{"compound": "WV3Se8", "space_group": "Cm", "method": "rev-vdW-DF2", "heat of formation [eV atom⁻¹]": -0.67}
{"compound": "Zn2SeTe", "space_group": "Pmm2", "system": "P substituting for Se (site 2 of 2), 1 in 6", "method": "HSE06", "remark": "doubtful: it includes the strain energy of another functional's geometry", "ΔE_sub [eV]": 2.29}
{"compound": "ScCuSe2", "system": "(110) surface slab, about 11 Å thick (on the ordered crystal's own axes)", "method": "HSEsol", "EA [eV]": 4.02}
{"compound": "HfTe3 (hafnium tritelluride)", "space_group": "P21/m", "system": "I-for-Te substitution (ITe) (site 1 of 3), 1 in 24", "method": "MACE-MPA-0 (machine-learned potential)", "remark": "doubtful: it includes the strain energy of another functional's geometry", "ΔE_sub [eV]": 0.08}
{"compound": "L12 VCo3(311) surface", "system": "6.3 Å film", "method": "GGA-PBEsol", "remark": "doubtful", "average nearest-neighbor distance [Å]": 2.344, "vertical distance between the film's topmost and bottommost nuclei [Å]": 5.051, "minimum interatomic distance [Å]": 2.274}
{"compound": "ordered In0.5Ga0.5P0.25Sb0.75", "space_group": "Cm", "system": "neutral P-on-Sb antisite defect (PSb) (site 6 of 6), 48-atom cell", "method": "HSE06", "calculated energy separation between the highest filled and lowest empty states [eV]": 0.000}
{"compound": "Fr2HCl", "space_group": "R-3m", "system": "Ba substituting for Fr, 1 in 14", "method": "DSH", "calculated max. energy gap near EF [eV]": 3.874, "maximum atom-resolved spin moment [μB]": 0.012}
{"compound": "AgCrTiS4", "space_group": "P2", "system": "neutral Cr-on-Ti antisite defect (CrTi) (site 1 of 2), 28-atom cell", "method": "r²SCAN", "remark": "doubtful: the moment doesn't fit the electron count, so bands are partly filled on this k-mesh", "net spin magnetization integrated over the cell [μB]": 14.15, "maximum atom-resolved spin moment [μB]": 2.846}
{"compound": "YMn4Al8", "space_group": "I4/mmm", "system": "neutral Y-on-Al antisite defect (YAl) (12-fold site), 26-atom cell, from the pure elements", "method": "r²SCAN", "E_form [eV]": 3.04}
{"compound": "La2IrAg(11-20) surface", "space_group": "R-3m", "system": "4.2 Å film", "method": "SG4", "density of states within about 0.2 eV of the Fermi energy [states/eV per atom]": 0.680}
{"compound": "Sc2HfZr4Ti", "space_group": "P4/mmm", "system": "neutral O interstitial, 32-atom cell", "method": "r²SCAN", "maximum host-atom displacement Δr_max [Å]": 0.090}
{"compound": "Ni7RhPd2", "space_group": "C2", "method": "HSEsol", "net spin moment [μ_B/atom]": 0.80}